Simulation summary

| Compound | System | Method | Remark | Binding energy E$_b$ with respect to a free N atom (E$_F$ at the Si CBM, E$_b$ > 0 if bound) [eV] |
|---|---|---|---|---|
| N-decorated regular Si-Si bond near the Si$_4$O$_5$N$_2$/Si(001) interface | 0.1 Å into the amorphous Si4O5N2 from interface 2 | r2SCAN | one site in one model; a lower state of another sort isn't counted; the defect moves or rebonds away from this site; not checked against measurements | 6.10 |